DFT results

trigonal Sn2NbTi3N2 (P3m1); r²SCAN; mean Bader charge (Ti) 1.45 e; mean Bader charge (Nb) 1.13 e; mean Bader charge (Sn) -0.84 e; mean Bader charge (N) -1.90 e
trigonal Sn2Ca6O (P-3m1); r²SCAN; mean Bader charge (Ca) 1.27 e; mean Bader charge (Sn) -2.61 e; mean Bader charge (O) -1.56 e
rhombohedral GaS (R3m); r2SCAN+rVV10; mean Bader charge (Ga) 0.88 e; mean Bader charge (S) -0.88 e
TiPd6In5 (Cmmm); r²SCAN; mean Bader charge (Ti) 1.52 e; mean Bader charge (Pd) -0.72 e; mean Bader charge (In) 0.56 e
orthorhombic MgB4 (Pnma); r²SCAN; mean Bader charge (Mg) 1.68 e; mean Bader charge (B) -0.42 e
Na6ZnS4 (P63mc); r²SCAN; mean Bader charge (Na) 0.84 e; mean Bader charge (Zn) 0.86 e; mean Bader charge (S) -1.48 e
InTiIrO6 (P42nm); r²SCAN; mean Bader charge (In) 2.02 e; mean Bader charge (Ti) 2.37 e; mean Bader charge (Ir) 2.13 e; mean Bader charge (O) -1.09 e
Sr3Mg3In8 (Immm); r²SCAN; mean Bader charge (Sr) 1.33 e; mean Bader charge (Mg) 1.07 e; mean Bader charge (In) -0.90 e